First-principles data

Crystal & Space group & System & Functional & Remark & Result \\
\hline
β-gallia & - & magnesium–nitrogen defect pair (Mg$_{Ga}$–N$_{O}$), charge +3, spin 1/2, on the O site with 3 Ga at a mean 1.91 Å and the Ga site with 6 O at a mean 2.00 Å, about C1 symmetry, nucleus: Ga with 4 O at 1.79 to 2.03 Å, 2.76 Å from the atom with the most spin & DD-PBE0 on HSE06 geometries & the isotropic part lacks core polarization & isotropic hyperfine parameter a(⁶⁹Ga) 42.1 MHz; Ga-69 dipolar hyperfine constant A$_{dip}$ (A∥ = A$_{iso}$ + 2A_dip) 5.52 MHz \\
rutile stannic oxide & P4$_2$/mnm, no. 136 & ruthenium incorporated on the tin sublattice (Ru$_{Sn}$), charge 0, spin 1, about D2h symmetry, nucleus: Sn with 6 O at 2.06 to 2.07 Å, 3.7 Å from the atom with the most spin, mean of 4 alike & r2SCAN on HSE06 geometries & the isotropic part lacks core polarization & isotropic component of the tin-119 hyperfine tensor 19.3 MHz; ¹¹⁹Sn dipolar hyperfine coupling T (A∥ = a$_{iso}$ + 2T) 0.47 MHz \\
HfZrO4 & Pc & Ta on Hf's site next to Y on Zr's site, polar orthorhombic phase, Hf and Zr in alternate (001) planes, charge -1, spin 1/2, about C1 symmetry, nucleus: Y with 7 O at 2.19 to 2.37 Å, part of the defect, 3.71 Å from the atom with the most spin & PBEsol on HSE06 geometries & - & Voronoi spin population of the atom 0.001 electrons \\
wurtzite AlN & P63mc & Li on Al's site next to Mg on Al's site, in its lowest form at each charge & HSE06 & the pair may not be bound; not checked against measurements & lowest principal value of the force dipole tensor at defect charge q = -2, Fermi level at the top of the valence band (positive when it dilates the crystal) -5.3 eV; second-largest principal value of the elastic dipole tensor P$_{ij}$ at q = -2 with the Fermi level at the valence band edge (positive sign for expansion) 22.0 eV; largest principal elastic dipole component, q = -2, Fermi level referenced to and set at the VBM (positive sign for lattice dilation) 22.2 eV \\
monoclinic (P21/c) ZrO2 with Ge on 3.12% of the cation sites and Ce on 3.12% of the cation sites & - & stress-free, one quasi-random Zr30GeCeO64 cell & r2SCAN+rVV10 & - & ECN(O) 3.3; mean bond length of oxygen atoms 2.134 Å \\
bare InP(110) & - & reaction As(CH3)3(g) → As(CH3)2* + CH3* (dissociative adsorption; As(CH3)2 goes to the P atom and CH3 to the In atom) at two bonded surface atoms (bare In and bare P), 1.47 nm² supercell & rev-vdW-DF2//r2SCAN+rVV10 & r2SCAN+rVV10 missed its lab check on barriers; a higher saddle may lie on the way; a lower path may exist & forward barrier from the adsorbed state 2.39 eV; relative energy of the TS (separated reactants = 0) 1.39 eV; reverse barrier 2.33 eV \\
ScF$_3$(s) & Pm-3m & etch reaction ScF3(s) + 2 H2O(g) → ScF(OH)2(g) + 2 HF(g) & HSE06-D3(BJ)//r2SCAN+rVV10 & only r2SCAN+rVV10 has a lab check's verdict & energy change of the overall reaction per etched atom 4.86 eV \\
amorphous oxide with a metal composition of In:Ga:Zn = 2:3:1 & - & Ga atom (bonded to 4 O; 3.24 Å from the defect) at interstitial H (charge +1; as a hydroxyl; nearest metals Ga at 2.4 Å, Ga at 2.5 Å, Ga at 3.2 Å, Ga at 3.2 Å and In at 3.5 Å) & r2SCAN & such values missed their lab check; a learned potential made the glass; includes a lasting rearrangement of the glass & nuclear quadrupole coupling constant C_Q of ⁷¹Ga 22.0 MHz; EFG asymmetry parameter η 0.39 \\
amorphous SiO$_2$ with a surface OH density of 4.1 nm⁻² & - & reaction (O)2Si(SiCl3)Cl* + H2O → (O)2Si(SiCl3)(OH)* + HCl (co-reactant's ligand exchange; following O-H* + Si2Cl6 → O-Si(SiCl3)Cl2* + HCl and then O-H* + O-Si(SiCl3)Cl2* → (O)2Si(SiCl3)Cl* + HCl; the grafted Si is bonded to two O of the surface; SiCl3 = trichlorosilyl), 1.45 nm² supercell & HSE06-D3(BJ)//r2SCAN+rVV10 & not checked against measurements; one patch of a glass that a learned potential made & ΔE$_{ads}$ of the pre-reaction complex (negative when bound) -0.52 eV; reaction energy from separated reactants to separated products 0.00 eV; ΔE (separated reactants → adsorbed products, before desorption) -0.44 eV; desorption energy of the gaseous byproduct 0.44 eV \\
tungsten on the zinc site with added hydrogen near the interface of a-HfO$_2$ on a-InGaZn$_4$O$_7$ & - & at a depth of 0.3 Å in amorphous HfO$_2$ from interface 1 & TASK & one site in one model; shallow levels aren't counted; the passivant doesn't stay bonded at the defect; includes a wider rearrangement of the stack & stable defect charge at E$_F$ − E$_V$ = 0, with E$_V$ that of a-InGaZn$_4$O$_7$ 5 e; stable defect charge for the Fermi level at the bottom of the conduction band of amorphous InGaZn$_4$O$_7$ 4 e \\
pristine monoclinic HfO$_2$(001) & - & C atom (bonded to H and 3 F) of intact adsorbed CHF3, surface concentration Γ = 0.95 nm⁻² & PBEsol ΔSCF on r2SCAN+rVV10 geometries & not checked against measurements; the surface is metastable, as it has a lower form; a bond of the surface opens; less sure, as electrons probably drifted into a level that the hole pulls down & C 1s BE relative to that of C coordinated to H and 3 F in CHF$_3$ vapor -0.09 eV \\
deposition of solid W from gaseous W(C$_6$H$_6$)$_2$ and CH$_3$OH by W(C$_6$H$_6$)$_2$ + 9 CH$_3$OH → W + 9 CO + 12 CH$_4$, with all other species gaseous & - & - & CCSD(T) with measured sublimation enthalpies & - & Δ$_r$H(298 K) -4.97 eV \\
reaction NiCp2* → Ni(cyclo[CCHCHCHCH])(Cp)* + H* on Ni/Si-terminated NiSi(111) precovered with 5.2 Cl per nm² & - & surface cell area 1.54 nm² & r2SCAN+rVV10//rev-vdW-DF2 & the same calculation in rev-vdW-DF2 missed its lab check on clean surfaces' barriers; the layer rearranges into a higher form than its reference, and a lower one may exist; the search may have missed a lower arrangement of the layer & activation barrier relative to the adsorbed reactant 1.15 eV; E$_{TS}$(covered) − E$_{TS}$(clean), both relative to the gas phase 0.98 eV \\
amorphous In-Ga-Zn oxide (In:Ga:Zn = 3:2:1) & - & Ga atom (bonded to 4 O; 3.38 Å from the defect) at an O vacancy holding one H (charge +1; as H on metal; the missing O was bonded to 2 In and 1 Ga; nearest metals In at 1.9 Å, In at 2.1 Å, Ga at 2.7 Å, Ga at 3.1 Å and Ga at 3.4 Å) & r2SCAN & such values missed their lab check; a learned potential made the glass; the sign means little, as η is near 1 & nuclear quadrupole coupling constant C_Q of ⁷¹Ga 19.7 MHz; EFG asymmetry parameter η 0.93 \\
single Ni adatom on 1.5% biaxially tensile-strained Mo(110) & - & - & transition-state theory on PBEsol with r2SCAN+rVV10's prefactor & not checked against measurements & rate constant k$_{hop}$(25 °C) per path, easiest direction 45000 s⁻¹; rate constant k$_{hop}$(100 °C) per path, easiest direction 1.4e+06 s⁻¹; rate constant k$_{hop}$(250 °C) per path, easiest direction 7.2e+07 s⁻¹; rate constant k$_{hop}$(400 °C) per path, easiest direction 6.4e+08 s⁻¹ \\
a Ge vacancy near the interface of pseudomorphic Si on Si0.75Ge0.25(001) & - & 2.1 Å into the Si0.75Ge0.25 from interface 1, at a site bonded to 4 Si & r2SCAN & one site in one model; shallow levels aren't counted; a nearby site is lower; a lower state of another sort isn't counted & stable defect charge at E$_F$ − E$_V$ = 0, with E$_V$ that of Si$_{0.75}$Ge$_{0.25}$ 0.00 e; q (E$_F$ at Si$_{0.75}$Ge$_{0.25}$ CBM) -2 e \\
polar o-phase (Pca21) Hf$_{0.5}$Zr$_{0.5}$O$_2$ (001) layer between two grounded Nb (001) contacts & - & single-domain cation-ordered film of 8 cation layers, sharp interfaces, bcc Nb electrodes strained to the film lattice, P relative to cubic fluorite & r2SCAN+rVV10 & not checked against measurements & E$_z$ in the film (+z along the out-of-plane polarization) -1.9 MV/cm \\
single Co adatom on the Ru(0001) surface whose outermost layer is one-quarter Zn & - & - & transition-state theory on r2SCAN+rVV10 with PBEsol's prefactor & not checked against measurements; the slab's magnetism may be an artefact; the added element's arrangement is assumed & rate constant k$_{hop}$(25 °C) per path, easiest direction 9200 s⁻¹; rate constant k$_{hop}$(100 °C) per path, easiest direction 490000 s⁻¹; rate constant k$_{hop}$(250 °C) per path, easiest direction 4.6e+07 s⁻¹; rate constant k$_{hop}$(400 °C) per path, easiest direction 5.8e+08 s⁻¹ \\
amorphous In-Ga-Zn oxide (In:Ga:Zn = 3:1:1) & - & O atom (of a hydroxyl; neighbours In at 2.12 Å (which has 6 O), In at 2.25 Å (5 O), In at 2.61 Å (6 O); H at 0.978 Å; 0.98 Å from the defect) at an O vacancy holding two H (charge +2; as one H on metal and a hydroxyl; the missing O was bonded to 1 In and 2 Ga; nearest metals Ga at 1.9 Å, Ga at 2.2 Å, In at 2.8 Å, In at 3.4 Å and In at 3.5 Å) & r2SCAN & such values missed their lab check; a learned potential made the glass & ¹⁷O quadrupolar coupling constant C_Q -5.19 MHz; EFG asymmetry parameter η 0.33 \\
bare, unpassivated (110) GaAs & - & N atom (bonded to 2 C and Sn; one of 2 alike) of intact adsorbed Sn(NMe2)4, surface concentration Γ = 0.74 nm⁻² & PBEsol ΔSCF on r2SCAN+rVV10 geometries & not checked against measurements; partly dissociated, with a bond stretched by over 18% & N 1s core-electron binding energy shift (ΔCEBE) relative to N attached to 2 C and one Sn in gaseous Sn(N(CH3)2)4 -0.89 eV \\
an As vacancy with added 2 F near the interface of Al2O3 on As-terminated GaAs(001) & - & 0.7 Å into the GaAs from interface 1, the upper As-terminated (001) face of GaAs against Al2O3 & r2SCAN & one site in one model; the defect moves or rebonds away from this site; includes a wider rearrangement of the stack; not checked against measurements & binding energy of 2 F relative to free atoms (positive = bound), in charge state +1 before and after 13.21 eV; binding energy of 2 F relative to free atoms (positive = bound), in charge state 0 before and after 12.10 eV; binding energy relative to 2 atomic F (positive if bound), E$_F$ = 0 at the GaAs VBM 12.99 eV \\
adsorbate-free CoSi$_2$(111) cut to expose an intact Si-Co-Si sandwich layer & - & O atom (bonded to Mo, and to Si of the surface) of intact adsorbed MoOCl4, surface concentration Γ = 0.91 nm⁻² & RPBE ΔSCF on r2SCAN+rVV10 geometries & its lab check passed, but had no case like this; partly dissociated, with a bond stretched by over 18%; at best metastable, as a reacted form is lower & binding energy of the O 1s photoemission line (zero at the Fermi level, calibrated using one measured line) 529.97 eV \\
unpassivated a-InGaZnO$_4$ surface & - & reaction SiH(NMe2)3 → SiH(NMe2)2* + NMe2* (dissociative adsorption), 1.16 nm² supercell & RPBE//r2SCAN+rVV10 & not checked against measurements; one patch of a glass that a learned potential made & reaction energy ΔE (separated reactants → product) 0.29 eV; ΔE from the isolated reactants to the product at the lowest-energy site found -1.32 eV \\
chlorine-passivated Si(111) surface with one Cl per outermost Si atom & - & Cl atom (bonded to Si of the surface) of reacted ClF3 (split into Cl (on Si), 2 × F (on Si) and Cl2FSi (with Cl2Si from the slab, with no bond to the surface)), surface concentration Γ = 0.87 nm⁻² & HSE06 ΔSCF on r2SCAN+rVV10 geometries & other products may be lower & BE(Cl 2p3/2) relative to E$_{vac}$ of the surface prior to adsorption (single-line experimental calibration) 204.45 eV \\
single zirconium adatom at a close-packed step of Ta(110) & - & - & transition-state theory on PBEsol & the same calculation in r2SCAN+rVV10 missed its lab check on barriers & jump rate per path over the step edge to the lower terrace at 25 °C 3.3e-15 s⁻¹; jump rate per path over the step edge to the lower terrace at 100 °C 8.2e-10 s⁻¹; jump rate per path over the step edge to the lower terrace at 250 °C 0.0011 s⁻¹; jump rate per path over the step edge to the lower terrace at 400 °C 2.9 s⁻¹ \\
gaseous Si(SiCl3)Cl2 & - & name: dichloro(trichlorosilyl)silicon & binary-encounter-Bethe (BEB) theory on G0W0 levels//ωB97X-D3(BJ) & this method missed its lab check & maximum total EI cross section 22.5 Å² \\
product complex of the gas-phase ligand exchange Sc(N(CH3)2)3 + Al(CH3)3 → Sc(N(CH3)2)2(CH3) + Al(N(CH3)2)(CH3)2 & - & 2S+1 = 1 & ωB97M-V//ωB97X-D3(BJ) & not checked against measurements & ΔH(298 K) relative to separated reactants -229.1 kJ/mol \\
(111) face of bare iridium & - & ordered monolayer of the alcohol C12H26O (R-OH → RO* + ½ H2, R = dodecyl), 4.49 molecules/nm², 2 per cell & r2SCAN+rVV10 on rev-vdW-DF2 geometries & not checked against measurements & substrate work function before coating 5.64 eV \\
SiO$_2$ on the polar planes of Al$_{0.25}$Ga$_{0.75}$N & - & N dangling bond (backed by two Ga and one Al) (charge 0; spin moment 1 μB; 1.1 Å into the Al0.25Ga0.75N from the interface at the N face (000-1) of Al0.25Ga0.75N; nearest its centre are N at 0.0 Å, Al at 1.9 Å and Ga at 1.9 Å) in a stack & PBEsol on HSE06 geometries & atoms' shifts narrowly missed their lab check; one small model of the interface & initial-state O 1s binding energy shift due to the defect, for a single atom 3.1 Å from the defect centre -0.03 eV; defect-induced initial-state N 1s binding-energy shift averaged over 2 atoms 3.1 Å from the defect center -0.06 eV; defect-induced initial-state N 1s binding-energy shift averaged over 3 atoms 3.2 Å from the defect center -0.02 eV; initial-state N 1s binding energy shift due to the defect, for a single atom 3.3 Å from the defect centre -0.02 eV; initial-state O 1s binding energy shift due to the defect, for a single atom 3.4 Å from the defect centre -0.10 eV \\
loss of one H atom from adsorbed CH$_3$CH$_2$OH to the Pt(111) surface, leaving CH$_3$CHOH* and H* & - & - & RPBE//rev-vdW-DF2 & not checked against measurements & energy of reaction with all species adsorbed separately -0.12 eV \\
TaN (tantalum mononitride) & Fm$\bar{3}$m, no. 225 & unsupported nanowire of diameter 0.65 nm with its axis along [111], made, 24 atoms/cell, cell formula Ta$_{12}$N$_{12}$ & r2SCAN & partly reconstructed from the ideal cut; magnetic here, unlike the bulk, perhaps spuriously; functionals differ widely on its moments; another spin state competes & max. site magnetic moment 0.19 Bohr magnetons; minimum local magnetic moment (negative if antiparallel to the largest) -0.17 Bohr magnetons; net magnetic moment per 24-atom cell (sum of atomic moments) 0.02 Bohr magnetons \\
m-zirconium oxide & - & fluorine–scandium defect pair (F$_{O}$–Sc$_{Zr}$), charge +1, spin 1/2, on the O site with 3 Zr at a mean 2.09 Å, about C1 symmetry, nucleus: Sc with 6 O at 2.08 to 2.22 Å and 1 F at 2.19 Å, part of the defect, 2.16 Å from the atom with the most spin & PBEsol on HSE06 geometries & not checked against measurements & C$_Q$(⁴⁵Sc) -16.7 MHz \\